SevenNet-0+D3(BJ) (machine-learned potential) predicts that the neutral F interstitial (F_i) in cubic SrSiO3 (strontium metasilicate) (space group Pm-3m) (40-atom simulation cell, with respect to the elemental phases) has a formation enthalpy of 2.08 eV.
r2SCAN+rVV10 predicts that a neutral Mn vacancy (next to 7 Ni and 5 Pd) in Mn2FePd3Ni6 (space group Amm2) (24-atom cell, from the pure elements) (remark: doubtful: it includes the strain energy of another functional's geometry) has a formation enthalpy of 2.69 eV.
r2SCAN+D3(BJ) gives a neutral Se-on-Pt antisite (SePt) (site 2 of 3) in trigonal ordered PtSe1.6Te0.4 (space group P-3m1) (45-atom simulation cell, with respect to the elemental phases) a formation enthalpy of 1.86 eV.
TM gives neutral interstitial O (O_i) in monoclinic SrBaGeO4 (space group P2_1/m) (28-atom simulation cell, with respect to the elemental phases) (remark: doubtful: it includes the strain energy of another functional's geometry) a formation enthalpy of 0.55 eV.
HSE06 gives a neutral Pt-on-Al antisite (PtAl) (4-fold site) in tetragonal ordered SrPt2Ga0.5Al1.5 (space group P-4m2) (30-atom simulation cell, with respect to the elemental phases) (remark: doubtful: it includes the strain energy of another functional's geometry) a formation enthalpy of 0.70 eV.
PBEsol predicts that a neutral Ti-on-Nb antisite (TiNb) (4-fold site) in monoclinic Nb2TiZnO8 (space group P2) (24-atom simulation cell, with respect to the elemental phases) (remark: doubtful: the cell's symmetry or starting geometry may have kept it from a lower structure) has a formation enthalpy of 1.34 eV.
r2SCAN predicts that a neutral Mo vacancy (6-fold site) in Mo2V2S7Te (space group P3m1) (36-atom cell, from the pure elements) (remark: doubtful: it includes the strain energy of another functional's geometry) has a formation enthalpy of 6.40 eV.
PET-MAD-S 1.6 (machine-learned potential) gives a neutral vacancy on the Te sublattice (VTe) (6-fold site) in orthorhombic La4Te7 (space group Cmm2) (La-rich limit, 33-atom supercell) a formation enthalpy of -1.38 eV.
r2SCAN gives a neutral vacancy on the Cd sublattice (VCd) (site 2 of 3) in monoclinic Cd4Mg2S3Se3 (space group P2/m) (24-atom simulation cell, with respect to the elemental phases) a formation enthalpy of 3.10 eV.
PBEsol predicts that the neutral Cu interstitial (Cu_i) in hexagonal ordered Mg0.5Zn0.5O (space group P6_3mc) (32-atom simulation cell, with respect to the elemental phases) has a formation enthalpy of 3.84 eV.
PET-OMat-S (machine-learned potential) gives a neutral Sc vacancy in CaSc2Cu9 (space group C2/m) (36-atom cell, from the pure elements) a formation enthalpy of 1.79 eV.
HSE06 predicts that a neutral Ba vacancy (14-fold site) in Ba3Cu3Si2 (space group R-3m) (32-atom cell, from the pure elements) (remark: doubtful: it includes the strain energy of another functional's geometry) has a formation enthalpy of 0.44 eV.
r2SCAN predicts that a neutral vacancy on the Mo sublattice (VMo) in orthorhombic Mo2CaO4 (space group Cmcm) (42-atom simulation cell, with respect to the elemental phases) has a formation enthalpy of -1.16 eV.
PET-OMat-S (machine-learned potential) gives a neutral vacancy on the Cu sublattice (VCu) in cubic CuNiScMg (space group F-43m) (32-atom simulation cell, with respect to the elemental phases) a formation enthalpy of 0.59 eV.
PBEsol gives a neutral vacancy on the Pt sublattice (VPt) (site 4 of 5) in tetragonal Pt14FeMo (space group P4/mmm) (32-atom simulation cell, with respect to the elemental phases) a formation enthalpy of 1.44 eV.
r2SCAN gives a neutral vacancy on the Ti sublattice (v_Ti) (site 2 of 3) in monoclinic VTi3HfN5 (space group Cm) (30-atom simulation cell, with respect to the elemental phases) (remark: doubtful: the cells may be in different spin or electronic states, so their differences needn't come from the stated change) a formation enthalpy of 2.00 eV.
PET-OMat-S (machine-learned potential) gives a neutral Cu-on-Y antisite (CuY) in hexagonal CuNi3Y2 (space group P6_3/mmc) (36-atom simulation cell, with respect to the elemental phases) a formation enthalpy of 0.33 eV.
HSE06 predicts that the neutral H interstitial (H_i) in monoclinic Sn4Ge2S3Te3 (space group Pm) (24-atom simulation cell, with respect to the elemental phases) (remark: doubtful: it includes the strain energy of another functional's geometry) has a formation enthalpy of 1.37 eV.
MS1 predicts that a neutral vacancy on the Pt sublattice (VPt) in trigonal PtSnSe4 (space group P-3m1) (48-atom simulation cell, with respect to the elemental phases) (remark: doubtful: it includes the strain energy of another functional's geometry) has a formation enthalpy of 3.17 eV.
HSE06 predicts that a neutral vacancy on the Al sublattice (VAl) in tetragonal AlAg7 (space group P4/mmm) (Ag-rich limit, 32-atom supercell) (remark: doubtful: it includes the strain energy of another functional's geometry) has a formation enthalpy of 0.57 eV.
HSE06 predicts that the neutral H interstitial (H_i) in tetragonal Al10Cu2Pt3 (space group I4/mmm) (30-atom simulation cell, with respect to the elemental phases) (remark: doubtful: it includes the strain energy of another functional's geometry) has a formation enthalpy of 0.56 eV.
r2SCAN predicts that a neutral Ni vacancy in Fe4Co3Ni (space group R-3m) (32-atom cell, from the pure elements) has a formation enthalpy of 1.28 eV.
PBEsol predicts that a neutral vacancy on the As sublattice (VAs) (site 1 of 2) in triclinic La6GeAs3S2 (space group P-1) (36-atom simulation cell, with respect to the elemental phases) has a formation enthalpy of 3.41 eV.
r2SCAN predicts that a neutral vacancy on the Se sublattice (VSe) (site 1 of 6) in monoclinic ordered Mg0.375Cd0.625Se (space group Pm) (32-atom simulation cell, with respect to the elemental phases) has a formation enthalpy of 3.14 eV.
r2SCAN gives a neutral Zn-on-Ca antisite (ZnCa) in hexagonal ZnCaSi (space group P6_3/mmc) (24-atom simulation cell, with respect to the elemental phases) a formation enthalpy of 2.92 eV.
PBEsol gives a neutral Sb-on-Ga antisite (SbGa) (site 2 of 4) in monoclinic ordered Ga0.8Al0.2As0.2Sb0.8 (space group Cm) (30-atom simulation cell, with respect to the elemental phases) a formation enthalpy of 1.82 eV.
HSE06 predicts that a neutral vacancy on the O sublattice (VO) (4-fold site) in monoclinic Bi2RuLiO6 (space group P2_1/c) (40-atom simulation cell, with respect to the elemental phases) (remark: not the ground state; doubtful: it includes the strain energy of another functional's geometry) has a formation enthalpy of 2.42 eV.
r2SCAN gives a neutral vacancy on the Mg sublattice (VMg) (next to 2 Hf and 10 Mg) in hexagonal HfMg14Ca (space group P-6m2) (32-atom simulation cell, with respect to the elemental phases) a formation enthalpy of 1.55 eV.
r2SCAN+D3(BJ) predicts that a neutral N-on-P antisite (NP) (site 2 of 3) in triclinic Ga6NP3As2 (space group P1) (24-atom simulation cell, with respect to the elemental phases) has a formation enthalpy of 1.39 eV.
r2SCAN+rVV10 gives a neutral vacancy on the Zn sublattice (VZn) (site 2 of 6) in monoclinic Zn6PbBeS8 (space group Cm) (32-atom simulation cell, with respect to the elemental phases) a formation enthalpy of 3.50 eV.
AM05 gives a neutral vacancy on the Ag sublattice (VAg) (site 3 of 3) in orthorhombic AlAg5 (space group Cmmm) (Ag-rich limit, 36-atom supercell) (remark: doubtful: it includes the strain energy of another functional's geometry) a formation enthalpy of 1.23 eV.
r2SCAN gives a neutral O vacancy (site 3 of 5) in MgHf2O5 (space group Cmc21) (32-atom cell, from the pure elements) a formation enthalpy of 6.89 eV.